1. beta-Si3N4 (space group P63/m), B on Si's site next to Hf on Si's site, charge 0, spin 1/2, about Cs symmetry: r²SCAN on HSE06 geometries net spin on all the B atoms -0.01 electrons, net spin on all the Hf atoms -0.01 electrons, net spin on all the N atoms 1.02 electrons, net spin on all the Si atoms 0.01 electrons
2. BN (space group F-43m), B on N's site, charge +1, spin 1/2, about Cs symmetry: r²SCAN on HSE06 geometries (remark: the ground state is unsure) net spin on all the B atoms 0.70 electrons, net spin on all the N atoms 0.30 electrons